First-principles data

## amorphous In-Ga-Zn-O (In:Ga:Zn = 2:1:3), O atom (neighbours In at 2.07 Å (which has 5 O), In at 2.16 Å (5 O), In at 2.21 Å (6 O), Zn at 2.37 Å (6 O)), melt-quench model no. 2, without defects, 1 eV smearing, energy calibration from the experimental ZnO peak position
r²SCAN with a full core hole results
remark: such values missed their lab check; a learned potential made the glass
onset of the O K-edge absorption (where the cross-section reaches 0.25 Mb): 531.19 eV
centroid of the O K-edge absorption (over 528 to 548 eV): 538.04 eV
peak energy of the O K-edge absorption (1st of 4 peaks): 533.9 eV
peak energy of the O K-edge absorption (2nd of 4 peaks): 536.9 eV
peak energy of the O K-edge absorption (3rd of 4 peaks): 539.5 eV
peak energy of the O K-edge absorption (4th of 4 peaks): 544.8 eV

## non-crystalline InGaZnO4 formed by cooling at 270 kelvin per picosecond, O atom (neighbours In at 2.03 Å (which has 5 O), In at 2.15 Å (5 O), In at 2.28 Å (6 O)), melt-quench model no. 8, without defects, 1 eV smearing, energy calibration from the experimental ZnO peak position
r²SCAN with half a core hole results
remark: such values missed their lab check; a learned potential made the glass
onset of the O K-edge absorption (where the cross-section reaches 0.25 Mb): 530.76 eV
centroid of the O K-edge absorption (over 528 to 548 eV): 538.28 eV
peak energy of the O K-edge absorption (1st of 3 peaks): 533.1 eV
peak energy of the O K-edge absorption (2nd of 3 peaks): 537.6 eV
peak energy of the O K-edge absorption (3rd of 3 peaks): 545.6 eV

## amorphous ternary oxide containing indium and zinc in a mole ratio of 2 to 1, mean spectrum of 8 random O atoms, melt-quench model no. 4, without defects, 1 eV smearing, energy calibration from the experimental ZnO peak position
LAK with a full core hole on r²SCAN geometries results
remark: such values missed their lab check; a learned potential made the glass
onset of the O K-edge absorption (where the cross-section reaches 0.25 Mb): 531.51 eV
centroid of the O K-edge absorption (over 528 to 548 eV): 538.26 eV
peak energy of the O K-edge absorption (1st of 2 peaks): 533.4 eV
peak energy of the O K-edge absorption (2nd of 2 peaks): 537.9 eV

## amorphous In-Ga-Zn-O (In:Ga:Zn = 3:1:2), O atom (neighbours Zn at 1.90 Å (which has 4 O), In at 2.05 Å (5 O), In at 2.08 Å (6 O)), melt-quench model no. 7, without defects, 1 eV smearing, energy calibration from the experimental ZnO peak position
LAK with a full core hole on r²SCAN geometries results
remark: such values missed their lab check; a learned potential made the glass
onset of the O K-edge absorption (where the cross-section reaches 0.25 Mb): 531.08 eV
centroid of the O K-edge absorption (over 528 to 548 eV): 538.28 eV
peak energy of the O K-edge absorption (1st of 2 peaks): 535.2 eV
peak energy of the O K-edge absorption (2nd of 2 peaks): 543.8 eV

## amorphous Ga-Zn oxide (Ga:Zn = 2:1), O atom (neighbours Ga at 1.85 Å (which has 4 O), Ga at 1.87 Å (4 O), Ga at 1.97 Å (5 O)) (the higher in binding energy of 2 such), defect-free, quenched sample 3, 1 eV broadening, energy scale calibrated to ZnO's measured peak
LAK with a full core hole on r²SCAN geometries results
remark: such values missed their lab check; a learned potential made the glass
onset of the O K-edge absorption (where the cross-section reaches 0.25 Mb): 533.13 eV
centroid of the O K-edge absorption (over 528 to 548 eV): 538.58 eV
peak energy of the O K-edge absorption (1st of 2 peaks): 535.3 eV
peak energy of the O K-edge absorption (2nd of 2 peaks): 538.3 eV

## amorphous Ga-Zn oxide (Ga:Zn = 5:1), O atom (neighbours Ga at 1.79 Å (which has 4 O), Ga at 1.88 Å (4 O), Ga at 1.91 Å (5 O)), defect-free, quenched sample 2, 1 eV broadening, energy scale calibrated to ZnO's measured peak
LAK with a full core hole on r²SCAN geometries results
remark: such values missed their lab check; a learned potential made the glass
onset of the O K-edge absorption (where the cross-section reaches 0.25 Mb): 533.23 eV
centroid of the O K-edge absorption (over 528 to 548 eV): 538.83 eV
peak energy of the O K-edge absorption (the only peak): 534.8 eV

## amorphous In-Ga-Zn-O (In:Ga:Zn = 1:3:2), O atom (neighbours Ga at 1.84 Å (which has 4 O), Ga at 2.08 Å (5 O), In at 2.18 Å (6 O)), melt-quench model no. 6, without defects, 1 eV smearing, energy calibration from the experimental ZnO peak position
LAK with a full core hole on r²SCAN geometries results
remark: such values missed their lab check; a learned potential made the glass
onset of the O K-edge absorption (where the cross-section reaches 0.25 Mb): 532.12 eV
centroid of the O K-edge absorption (over 528 to 548 eV): 538.22 eV
peak energy of the O K-edge absorption (the only peak): 534.2 eV

## amorphous In-Ga-Zn-O (In:Ga:Zn = 1:4:1), O atom (neighbours Ga at 1.85 Å (which has 4 O), Ga at 2.01 Å (5 O), In at 2.04 Å (6 O)), melt-quench model no. 7, without defects, 1 eV smearing, energy calibration from the experimental ZnO peak position
r²SCAN with half a core hole results
remark: such values missed their lab check; a learned potential made the glass
onset of the O K-edge absorption (where the cross-section reaches 0.25 Mb): 532.26 eV
centroid of the O K-edge absorption (over 528 to 548 eV): 539.11 eV
peak energy of the O K-edge absorption (1st of 2 peaks): 534.2 eV
peak energy of the O K-edge absorption (2nd of 2 peaks): 538.4 eV

## amorphous In-Ga oxide (In:Ga = 1:2), O atom (neighbours Ga at 1.83 Å (which has 4 O), In at 2.10 Å (5 O), In at 2.26 Å (5 O)), defect-free, quenched sample 4, 1 eV broadening, energy scale calibrated to ZnO's measured peak
r²SCAN with half a core hole results
remark: such values missed their lab check; a learned potential made the glass
onset of the O K-edge absorption (where the cross-section reaches 0.25 Mb): 532.23 eV
centroid of the O K-edge absorption (over 528 to 548 eV): 538.25 eV
peak energy of the O K-edge absorption (1st of 3 peaks): 534.0 eV
peak energy of the O K-edge absorption (2nd of 3 peaks): 536.0 eV
peak energy of the O K-edge absorption (3rd of 3 peaks): 544.3 eV

## amorphous In-Ga-Zn oxide (In:Ga:Zn = 3:1:1), O atom (neighbours Zn at 2.07 Å (which has 4 O), In at 2.10 Å (5 O), In at 2.27 Å (4 O), In at 2.29 Å (6 O); 1.7 Å from the defect) at an O vacancy (charge +2; the missing O was bonded to 2 In and 2 Zn; nearest metals In at 2.0 Å, In at 2.2 Å, Zn at 2.6 Å, Zn at 2.9 Å and Zn at 3.1 Å), 1 eV broadening, energy scale calibrated to ZnO's measured peak
r²SCAN with a full core hole results
remark: such values missed their lab check; a learned potential made the glass; includes a lasting rearrangement of the glass
onset of the O K-edge absorption (where the cross-section reaches 0.25 Mb): 531.21 eV
centroid of the O K-edge absorption (over 528 to 548 eV): 538.31 eV
peak energy of the O K-edge absorption (1st of 4 peaks): 532.8 eV
peak energy of the O K-edge absorption (2nd of 4 peaks): 535.1 eV
peak energy of the O K-edge absorption (3rd of 4 peaks): 539.2 eV
peak energy of the O K-edge absorption (4th of 4 peaks): 544.7 eV

## amorphous In-Ga oxide (In:Ga = 2:1), O atom (neighbours In at 2.11 Å (which has 5 O), In at 2.12 Å (6 O), In at 2.29 Å (5 O), In at 2.57 Å (6 O); 2.57 Å from the defect) at an O vacancy (charge 0; the missing O was bonded to 3 In; nearest metals In at 1.6 Å, In at 1.9 Å, In at 2.3 Å, In at 3.3 Å and In at 3.5 Å), 1 eV broadening, energy scale calibrated to ZnO's measured peak
r²SCAN with a full core hole results
remark: such values missed their lab check; a learned potential made the glass
onset of the O K-edge absorption (where the cross-section reaches 0.25 Mb): 531.08 eV
centroid of the O K-edge absorption (over 528 to 548 eV): 537.68 eV
peak energy of the O K-edge absorption (1st of 3 peaks): 532.5 eV
peak energy of the O K-edge absorption (2nd of 3 peaks): 536.6 eV
peak energy of the O K-edge absorption (3rd of 3 peaks): 540.2 eV

## amorphous In-Ga-Zn oxide (In:Ga:Zn = 2:3:1), O atom (neighbours Ga at 1.90 Å (which has 4 O), Zn at 2.03 Å (4 O), In at 2.08 Å (4 O), In at 2.41 Å (5 O); 2.58 Å from the defect) at an O vacancy (charge +2; the missing O was bonded to 4 In; nearest metals In at 2.0 Å, In at 2.3 Å, In at 2.3 Å, In at 2.4 Å and Ga at 3.8 Å), 1 eV broadening, energy scale calibrated to ZnO's measured peak
r²SCAN with a full core hole results
remark: such values missed their lab check; a learned potential made the glass; includes a lasting rearrangement of the glass
onset of the O K-edge absorption (where the cross-section reaches 0.25 Mb): 532.16 eV
centroid of the O K-edge absorption (over 528 to 548 eV): 538.22 eV
peak energy of the O K-edge absorption (1st of 2 peaks): 534.0 eV
peak energy of the O K-edge absorption (2nd of 2 peaks): 537.1 eV

## amorphous ternary oxide containing gallium and zinc in a mole ratio of 1 to 1, O atom (neighbours Ga at 1.89 Å (which has 4 O), Ga at 1.89 Å (4 O), Zn at 2.09 Å (5 O), Zn at 2.16 Å (4 O)), melt-quench model no. 5, without defects, 1 eV smearing, energy calibration from the experimental ZnO peak position
LAK with a full core hole on r²SCAN geometries results
remark: such values missed their lab check; a learned potential made the glass
onset of the O K-edge absorption (where the cross-section reaches 0.25 Mb): 533.05 eV
centroid of the O K-edge absorption (over 528 to 548 eV): 538.51 eV
peak energy of the O K-edge absorption (1st of 2 peaks): 535.2 eV
peak energy of the O K-edge absorption (2nd of 2 peaks): 544.2 eV

## amorphous Ga-Zn oxide (Ga:Zn = 1:5), O atom (neighbours Ga at 1.82 Å (which has 4 O), Zn at 1.96 Å (4 O), Zn at 1.97 Å (4 O)), defect-free, quenched sample 4, 1 eV broadening, energy scale calibrated to ZnO's measured peak
r²SCAN with a full core hole results
remark: such values missed their lab check; a learned potential made the glass
onset of the O K-edge absorption (where the cross-section reaches 0.25 Mb): 532.07 eV
centroid of the O K-edge absorption (over 528 to 548 eV): 538.52 eV
peak energy of the O K-edge absorption (1st of 2 peaks): 534.9 eV
peak energy of the O K-edge absorption (2nd of 2 peaks): 542.7 eV

## amorphous ternary oxide containing gallium and zinc in a mole ratio of 1 to 2, O atom (neighbours Zn at 1.91 Å (which has 4 O), Zn at 1.91 Å (4 O), Zn at 1.95 Å (4 O)), melt-quench model no. 4, without defects, 1 eV smearing, energy calibration from the experimental ZnO peak position
LAK with a full core hole on r²SCAN geometries results
remark: such values missed their lab check; a learned potential made the glass
onset of the O K-edge absorption (where the cross-section reaches 0.25 Mb): 531.62 eV
centroid of the O K-edge absorption (over 528 to 548 eV): 538.35 eV
peak energy of the O K-edge absorption (1st of 4 peaks): 533.8 eV
peak energy of the O K-edge absorption (2nd of 4 peaks): 536.3 eV
peak energy of the O K-edge absorption (3rd of 4 peaks): 540.6 eV
peak energy of the O K-edge absorption (4th of 4 peaks): 544.6 eV

## amorphous ternary oxide containing indium and gallium in a mole ratio of 1 to 5, O atom (neighbours Ga at 1.84 Å (which has 5 O), Ga at 1.92 Å (5 O), In at 2.07 Å (5 O)), melt-quench model no. 1, without defects, 1 eV smearing, energy calibration from the experimental ZnO peak position
r²SCAN with a full core hole results
remark: such values missed their lab check; a learned potential made the glass
onset of the O K-edge absorption (where the cross-section reaches 0.25 Mb): 531.91 eV
centroid of the O K-edge absorption (over 528 to 548 eV): 539.00 eV
peak energy of the O K-edge absorption (1st of 3 peaks): 534.6 eV
peak energy of the O K-edge absorption (2nd of 3 peaks): 539.3 eV
peak energy of the O K-edge absorption (3rd of 3 peaks): 542.1 eV

## amorphous In-Ga-Zn-O (In:Ga:Zn = 4:1:1), O atom (neighbours In at 2.12 Å (which has 6 O), In at 2.16 Å (6 O), In at 2.17 Å (6 O), In at 2.26 Å (5 O)), melt-quench model no. 5, without defects, 1 eV smearing, energy calibration from the experimental ZnO peak position
LAK with a full core hole on r²SCAN geometries results
remark: such values missed their lab check; a learned potential made the glass
onset of the O K-edge absorption (where the cross-section reaches 0.25 Mb): 531.68 eV
centroid of the O K-edge absorption (over 528 to 548 eV): 538.10 eV
peak energy of the O K-edge absorption (1st of 2 peaks): 533.2 eV
peak energy of the O K-edge absorption (2nd of 2 peaks): 538.4 eV

## glassy Ga2O3, random O atom, non-defective
r²SCAN with a full core hole results
remark: such values missed their lab check; a learned potential made the glass
onset of the O K-edge absorption (where the cross-section reaches 0.25 Mb, with 1 eV broadening, calibrated to ZnO's measured peak, mean over 64 sites): 532.81 eV
onset of the O K-edge absorption (where the cross-section reaches 0.25 Mb, with 1 eV broadening, calibrated to ZnO's measured peak, lowest of 64 sites): 531.68 eV
onset of the O K-edge absorption (where the cross-section reaches 0.25 Mb, with 1 eV broadening, calibrated to ZnO's measured peak, highest of 64 sites): 533.82 eV
scatter (1σ) of the onset of the O K-edge absorption (over 64 sites): 0.42 eV
onset of the O K-edge absorption (where the cross-section reaches 0.25 Mb, with 1 eV broadening, calibrated to ZnO's measured peak, mean over the 3 sites where it's bonded to 2 Ga): 531.86 eV
onset of the O K-edge absorption (where the cross-section reaches 0.25 Mb, with 1 eV broadening, calibrated to ZnO's measured peak, mean over the 56 sites where it's bonded to 3 Ga): 532.86 eV

## amorphous In-Ga-Zn-O (In:Ga:Zn = 2:1:1), O atom (neighbours In at 2.02 Å (which has 5 O), In at 2.06 Å (6 O), In at 2.12 Å (6 O)), melt-quench model no. 6, without defects, 1 eV smearing, energy calibration from the experimental ZnO peak position
r²SCAN with half a core hole results
remark: such values missed their lab check; a learned potential made the glass
onset of the O K-edge absorption (where the cross-section reaches 0.25 Mb): 530.97 eV
centroid of the O K-edge absorption (over 528 to 548 eV): 538.77 eV
peak energy of the O K-edge absorption (1st of 4 peaks): 532.7 eV
peak energy of the O K-edge absorption (2nd of 4 peaks): 534.6 eV
peak energy of the O K-edge absorption (3rd of 4 peaks): 540.0 eV
peak energy of the O K-edge absorption (4th of 4 peaks): 544.3 eV

## amorphous ternary oxide containing indium and zinc in a mole ratio of 1 to 2, O atom (neighbours Zn at 2.03 Å (which has 5 O), In at 2.09 Å (3 O), In at 2.11 Å (5 O), Zn at 2.14 Å (4 O); 2.93 Å from the defect) at an O vacancy (charge 0; the missing O was bonded to 3 In and 1 Zn; nearest metals In at 1.2 Å, Zn at 2.1 Å, In at 2.3 Å, In at 3.1 Å and In at 3.2 Å), 1 eV broadening, energies calibrated against the measured ZnO peak
LAK with a full core hole on r²SCAN geometries results
remark: such values missed their lab check; a learned potential made the glass; the structure isn't a minimum in HSE06
onset of the O K-edge absorption (where the cross-section reaches 0.25 Mb): 531.28 eV
centroid of the O K-edge absorption (over 528 to 548 eV): 538.56 eV
peak energy of the O K-edge absorption (1st of 2 peaks): 535.6 eV
peak energy of the O K-edge absorption (2nd of 2 peaks): 544.9 eV

## amorphous In-Ga-Zn-O (In:Ga:Zn = 3:2:1), O atom (neighbours In at 2.11 Å (which has 6 O), In at 2.16 Å (6 O), Zn at 2.27 Å (5 O), In at 2.32 Å (6 O)), melt-quench model no. 3, without defects, 1 eV smearing, energy calibration from the experimental ZnO peak position
r²SCAN with a full core hole results
remark: such values missed their lab check; a learned potential made the glass
onset of the O K-edge absorption (where the cross-section reaches 0.25 Mb): 531.29 eV
centroid of the O K-edge absorption (over 528 to 548 eV): 537.93 eV
peak energy of the O K-edge absorption (1st of 2 peaks): 532.9 eV
peak energy of the O K-edge absorption (2nd of 2 peaks): 538.6 eV

## amorphous In-Ga-Zn-O (In:Ga:Zn = 5:1:6), O atom (neighbours Zn at 2.03 Å (which has 5 O), In at 2.06 Å (5 O), In at 2.14 Å (5 O), In at 2.34 Å (6 O)), melt-quench model no. 5, without defects, 1 eV smearing, energy calibration from the experimental ZnO peak position
LAK with a full core hole on r²SCAN geometries results
remark: such values missed their lab check; a learned potential made the glass
onset of the O K-edge absorption (where the cross-section reaches 0.25 Mb): 531.65 eV
centroid of the O K-edge absorption (over 528 to 548 eV): 538.24 eV
peak energy of the O K-edge absorption (1st of 3 peaks): 534.3 eV
peak energy of the O K-edge absorption (2nd of 3 peaks): 538.7 eV
peak energy of the O K-edge absorption (3rd of 3 peaks): 547.0 eV

## amorphous In-Zn oxide (In:Zn = 1:3), O atom (neighbours Zn at 1.94 Å (which has 4 O), Zn at 1.96 Å (4 O), Zn at 2.01 Å (4 O), Zn at 2.01 Å (3 O); 2.4 Å from the defect) at an O vacancy (charge 0; the missing O was bonded to 2 In and 1 Zn; nearest metals Zn at 1.2 Å, In at 1.9 Å, In at 2.1 Å, Zn at 3.2 Å and Zn at 3.4 Å), 1 eV broadening, energy scale calibrated to ZnO's measured peak
LAK with a full core hole on r²SCAN geometries results
remark: such values missed their lab check; a learned potential made the glass
onset of the O K-edge absorption (where the cross-section reaches 0.25 Mb): 532.10 eV
centroid of the O K-edge absorption (over 528 to 548 eV): 538.81 eV
peak energy of the O K-edge absorption (1st of 4 peaks): 534.4 eV
peak energy of the O K-edge absorption (2nd of 4 peaks): 537.5 eV
peak energy of the O K-edge absorption (3rd of 4 peaks): 543.5 eV
peak energy of the O K-edge absorption (4th of 4 peaks): 546.5 eV

## amorphous In-Ga-Zn-O (In:Ga:Zn = 10:1:1), O atom (neighbours Ga at 1.81 Å (which has 4 O), Zn at 1.88 Å (4 O), In at 2.15 Å (5 O); 3.6 Å from the defect) at an O vacancy (charge 0; the missing O was bonded to 2 In and 1 Ga; nearest metals In at 1.7 Å, Ga at 1.8 Å, In at 2.6 Å, Zn at 3.7 Å and Ga at 3.8 Å), 1 eV broadening, energies calibrated against the measured ZnO peak
r²SCAN with half a core hole results
remark: such values missed their lab check; a learned potential made the glass
onset of the O K-edge absorption (where the cross-section reaches 0.25 Mb): 532.28 eV
centroid of the O K-edge absorption (over 528 to 548 eV): 539.01 eV
peak energy of the O K-edge absorption (1st of 2 peaks): 534.7 eV
peak energy of the O K-edge absorption (2nd of 2 peaks): 538.4 eV